anatase TiO2 with 2 La for Ti and 1 W for Ti in 8 formula units, lowest arrangement found, stress-free, space group P1 by r2SCAN+rVV10 (remark: not checked against measurements; the anatase cell is probably only metastable; the anatase cell is partly reconstructed) => effective coordination number of Ti 4.6